With PBEsol on HSE06 geometries, we obtain for a complex of a Si-for-Al substitution and an Al-site vacancy (Si_Al–V_Al) in alpha-Al2O3 (charge -1, spin 1/2, about C1 symmetry, nucleus: Al with 6 O at 1.86 to 1.94 Å, 1.89 Å from the atom with the most spin) a quadrupole coupling eQVzz/h of ²⁷Al of -2.92 MHz and a net spin on the atom (in its Voronoi cell) of -0.003 electrons.